At the r2SCAN level, an O atom (bonded to 1 Ga and 2 Zn; 2.97 Å from the defect) at an O vacancy (charge 0; the missing O was bonded to 2 Ga and 1 Zn; nearest metals Zn at 1.6 Å, Ga at 1.8 Å, Ga at 1.8 Å, Zn at 3.2 Å and In at 3.4 Å) in amorphous InGaZnO4 (cooled at 270 K/ps) (remark: not checked against measurements; a learned potential made the glass; with the core hole its sign may differ) shows an initial-state oxygen 1s core-electron binding energy minus its mean value in the film without defects of 0.04 eV and an initial-state O 1s core-level binding energy shift relative to the same atom in the defect-free structure of 0.23 eV.